crystal	symmetry	case	functional	remark	conduction-band effective mass [m_e]
triclinic SnHf3Ca4O12	P-1, no. 2	-	LDA	-	0.53
ScAlO3	R3c	-	LDA	doubtful	2.61
monoclinic HgCdCl4	C2/m, no. 12	-	LDA	-	0.37
Mo4SSe7	Cm	sheet, 1 layer	r2SCAN+D3(BJ)	-	0.51